Within r2SCAN+rVV10, IrRu2O7 (space group No. 9) is found to have an enthalpy of formation of -1.02 eV per atom.
In5As4P (space group No. 115) was studied in r2SCAN+rVV10, where its calculated min. direct gap equals 0.21 eV.
Within r2SCAN meta-GGA, FeCr2P3 (space group No. 62) is found to have a largest local moment of 2.11 μB, a saturation magnetic polarisation Js of 0.00 T, an abs(P(EF)) of 0.00 % and a FM stabilisation energy against the most favourable competing order of -36 meV per magnetic atom.
FeLi3N2 (space group No. 206) was studied in HSE06 hybrid DFT, where its largest local moment equals 3.55 μB, its saturation magnetic polarisation Js equals 0.00 T and its FM stabilisation energy against the most favourable competing order equals -387 meV per magnetic atom.
Within HSE06 hybrid DFT, Mn2Ba3As2Te2 (space group No. 139) is found to have a net spin moment of 0.00 μB per atom.
AlFeCaGe2 (space group No. 156) was studied in r2SCAN meta-GGA, where its enthalpy of formation equals -0.28 eV per atom.
Within r2SCAN meta-GGA, MgBa2Te3 (space group No. 62) is found to have a volumetric mass density of 4.97 g/cm^3 and an atomization energy per atom of 3.86 eV per atom.
InTi3N3 (space group P4/mmm) (no spin) was studied in r2SCAN meta-GGA, where its volumetric mass density equals 5.50 g/cm^3, its atomization energy per atom equals 5.86 eV per atom and its total DOS at the Fermi energy equals 0.369 per eV per atom.
BeBr2 (space group No. 29) was studied in rev-vdW-DF2, where its enthalpy of formation equals -1.01 eV per atom. Experiment gives BeBr2 (Ibam) a formation enthalpy of -356 kJ/mol, or -1.23 eV/atom (298 K).
BaCoInO4 (space group I4/mcm) was studied in r2SCAN+U, where its enthalpy of formation equals -1.84 eV per atom.
Within r2SCAN+rVV10, RuGa2O7 (space group No. 2) is found to have a volumetric mass density of 4.75 g/cm^3, an E_hull (compound itself excluded from the hull) of 96 meV per atom and an atomization energy per atom of 4.63 eV per atom.
CoPd2ZrO6 (space group Pmc21) was studied in r2SCAN+U, where its volumetric mass density equals 6.61 g/cm^3, its E_hull (compound itself excluded from the hull) equals 101 meV per atom and its total DOS at the Fermi energy equals 0.11 per eV per atom.
Within r2SCAN+rVV10, K2HgSn (space group P63/mmc) is found to have a volume per atom of 34.5 Å³ per atom.
Within DD-RSH-CAM with spin-orbit coupling, ZrBaSe3 (space group No. 62) is found to have a calculated energy gap of 1.05 eV.
CrVO3 (space group R-3) was studied in r2SCAN+U, where its calculated min. direct gap equals 1.25 eV.
Within r2SCAN meta-GGA, Cd2AuCs (space group No. 160) is found to have a net spin moment of 0.00 μB per atom.